## N2 O3 Zr3 (Cmcm), N self-interstitial (N_i)
r2SCAN with HSE06 band edges results
remark: further charges may be stable
number of unpaired electrons (q = +3): 0.00
number of unpaired electrons (q = +1): 2
number of unpaired electrons (q = 0): 1
number of unpaired electrons (q = -1): 0.00
number of unpaired electrons (q = -3): 0.00